DFT results

InB2N3 (Amm2)
functional: HSE06@PBE
calculated direct gap E_g,dir: 1.474 eV